Computed values

| compound | symmetry | system | functional | remark | average electron effective mass [m_e] | experiment |
|---|---|---|---|---|---|---|
| La$_{3}$ScO$_{6}$ | Cm, monoclinic | cell parameters taken from La$_{3}$YO$_{6}$ | PBEsol | - | 1.72 | - |
| Pb$_{2}$ZrSnO$_{6}$ | P4mm, tetragonal | - | RPBE | - | 0.39 | - |
| YAl3N4 | C2/m | - | PBEsol | doubtful | 0.34 | - |
| InGa$_{2}$AlS$_{6}$ | R3, rhombohedral | - | PBEsol | - | 0.11 | - |
| NaLuS$_{2}$ (sodium lutetium sulfide) | R-3m, rhombohedral | strained +1.2% in shear between [1-100] and [11-20] | r2SCAN | doubtful | 0.51 | - |
| gaspéite (nickelous carbonate) | - | - | PBEsol | doubtful | 5.12 | - |
| MgCdAl$_{4}$O$_{8}$ | F-43m, cubic | - | LDA | - | 0.34 | - |
| Ba$_{2}$PbZrO$_{6}$ | P4/mmm, tetragonal | - | r2SCAN | - | 0.30 | - |
| InGaScAlO$_{6}$ | R3, rhombohedral | +1% [0001] uniaxial strain, lateral dimensions fixed | PBEsol | - | 0.34 | - |
| TlPO3 | P-421c | +0.5% uniaxial strain along [001] | PBEsol | - | 0.56 | - |
| InGaAlN3 | Cc | - | PBEsol | - | 0.16 | - |
| Ga$_{5}$AlP$_{6}$ | Cm, monoclinic | strained +2.25% in shear between [001] and [010] | PBE | doubtful | 0.22 | - |
| InAl5P6 | P31m | - | PBEsol+D3 | doubtful | 0.32 | - |
| TiO$_{2}$ (titanium(IV) oxide) | P3$_{1}$21, trigonal | - | PBE+U | - | 1.43 | TiO2 (anatase, I41/amd): electron mass 1 m_e (smallest effective mass, slightly oxygen-deficient) |
| LaScO$_{3}$ (lanthanum scandium oxide) | C2/m, monoclinic | -1% (100) biaxial strain | r2SCAN | - | 1.03 | - |
| ordered Cd$_{0.5}$Zn$_{0.5}$S | P3m1, trigonal | at 6 gigapascals | PBEsol | - | 0.16 | - |